DFT results

Q: What does PBEsol give for hexagonal Ni3Sn (remark: doubtful: it includes the strain energy of another functional's geometry)?
A: The energy of formation is -0.20 eV per atom.
In experiments on Ni3Sn (P63/mmc), the formation enthalpy is -93.8 kJ/mol (LT, 298 K).

Task: estimate the optB88-vdW result for the neutral nitrogen vacancy in InBNSb (#160) (28-atom cell, from the pure elements) (remark: doubtful: it includes the strain energy of another functional's geometry).
Answer: defect formation energy 1.33 eV

Q: What does PBEsol give for Fe2CoPt3Ni2 (#42)?
A: The density of states within about 0.4 eV of the Fermi level is 0.950 states/eV per atom, the spin polarisation near the Fermi level is -48.43 %, the largest spin moment on one atom is 2.851 μB and the energy of mixing from FePt2Ni and FeCo2Ni in the Pmm2 structure is -1.435 meV/atom.

Q: What does PBE give for a substitutional magnesium impurity at the bismuth site in BiRuO3 (#161) (1 in 6)?
A: The density of states within about 0.4 eV of the Fermi level is 0.690 states/eV per atom.

Q: What does TASK give for Zn2HfSnO6 (R3)?
A: The hole mass (harmonic mean over directions) is 3.239 m_e.

Task: estimate the PBE result for the MoSiC2 (11-20) surface (#156) (9.4 Å film).
Answer: work function 4.51 eV

Task: estimate the r2SCAN result for a substitutional phosphorus impurity at the sulfur site in B1 CaS (12.5% P).
Answer: net spin moment of the cell 1 μB and largest spin moment on one atom 0.318 μB

Task: estimate the PBE result for the AgGaO2 (11-20) surface (#156) (6.2 Å film).
Answer: calculated smallest direct gap 0.949 eV
Experimentally, bulk AgGaO2 (β, cristobalite structure, Pna21) has a band gap of 2.18 eV.